Simulation summary

1. amorphous form of InGaZnO4, O atom (bonded to 1 In and 2 Ga; 3.90 Å from the defect) at interstitial H (charge +1; as a hydroxyl; nearest metals Ga at 2.4 Å, Zn at 2.5 Å, Zn at 2.7 Å, Zn at 2.8 Å and Ga at 3.0 Å): LAK on r²SCAN geometries (remark: such values missed their lab check; a learned potential made the glass) ¹⁷O QCC (C_Q) 5.22 MHz